Computed values

| Crystal | Case | Functional | Remark | Energy change on dissociation at 0 K [eV] |
|---|---|---|---|---|
| gas-phase dissociation Ni(OH)(hfac)⁻ → Ni(hfac) + OH⁻ | hfac: hexafluoroacetylacetonato | ωB97M-V//ωB97X-D3(BJ) | not checked against measurements | 3.72 |
| gas-phase dissociation Ge(NH2)(dmamp)⁺ → Ge(dmamp)⁺ + NH2 | dmamp: 1-dimethylamino-2-methyl-2-propoxo | ωB97M-V//ωB97X-D3(BJ) | not checked against measurements | 1.55 |
| the gas-phase dissociation Ti(NMe2)3(SMe)⁻ → Ti(NMe2)3⁻ + SMe | - | ωB97M-V//ωB97X-D3(BJ) | not checked against measurements; a ground state's spin is unsure | 4.11 |
| gas-phase dissociation SbH2(NEt2)⁺ → SbH(NEt2) + H⁺ | - | ωB97M-V//ωB97X-D3(BJ) | not checked against measurements; the ion is at best metastable | 8.69 |